pristine RuAl(110), ordered monolayer of the sulfonic acid C12H26O3S (R-SO3H → RSO3* + ½ H2, R = dodecyl), grafting density 3.19 molecules/nm², 2 per simulation cell; rev-vdW-DF2 (remark: this kind of calculation missed its lab check; r2SCAN+rVV10's magnetism here may be an artefact; such tilts were far too large); mean θ_tilt (tail axis to surface normal) 54.5 degrees
pristine NiAl(110), ordered monolayer of the alcohol C12H26O (R-OH → RO* + ½ H2, R = dodecyl), grafting density 3.46 molecules/nm², 2 per simulation cell; rev-vdW-DF2 (remark: this kind of calculation missed its lab check; such tilts were far too large); mean θ_tilt (tail axis to surface normal) 50.5 degrees
bare rutile TiO2(110), ordered monolayer of the thiol C11H24OS (R-SH → RS* + H*, R = 11-hydroxyundecyl, H* on a surface anion), grafting density 3.49 molecules/nm², 2 per simulation cell; rev-vdW-DF2 (remark: this kind of calculation missed its lab check; sensitive to the slab's thickness; such tilts were far too large; protons moved, so the layer isn't quite the equation's product); mean θ_tilt (tail axis to surface normal) 56 degrees
bare AlN(10-10), ordered monolayer of the thiol C6H5F9S (R-SH → RS* + H*, R = 1H,1H,2H,2H-perfluorohexyl, H* on a surface anion), 2.59 molecules per nm², 2 per cell; rev-vdW-DF2 (remark: this kind of calculation missed its lab check; such tilts were far too large); mean θ_tilt (tail axis to surface normal) 56.5 degrees
clean Ni(111), ordered monolayer of the sulfonic acid C6H6O3S (R-SO3H → RSO3* + ½ H2, R = phenyl), grafting density 3.85 molecules/nm², 2 per simulation cell; rev-vdW-DF2 (remark: this kind of calculation missed its lab check; such tilts were far too large); mean θ_tilt (tail axis to surface normal) 29.5 degrees
bare GaN(10-10), ordered monolayer of the amine C8H19N (R-NH2 → RNH2*, R = octyl), 4.06 molecules per nm², 2 per cell; rev-vdW-DF2 (remark: this kind of calculation missed its lab check; such tilts were far too large; protons moved, so the layer isn't quite the equation's product); mean θ_tilt (tail axis to surface normal) 46 degrees
clean Ir(111), ordered monolayer of the phosphonic acid C6H7O3P (R-PO(OH)2 → RPO3* + H2, R = phenyl), grafting density 5.24 molecules/nm², 2 per simulation cell; rev-vdW-DF2 (remark: this kind of calculation missed its lab check; such tilts were far too large); mean θ_tilt (tail axis to surface normal) 1 degrees
bare tetragonal SrTiO3(001), SrO-ended, ordered monolayer of the thiol C10H5F17S (R-SH → RS* + H*, R = 1H,1H,2H,2H-perfluorodecyl, H* on a surface anion), grafting density 2.2 molecules/nm², 2 per simulation cell; rev-vdW-DF2 (remark: this kind of calculation missed its lab check; such tilts were far too large); mean θ_tilt (tail axis to surface normal) 56 degrees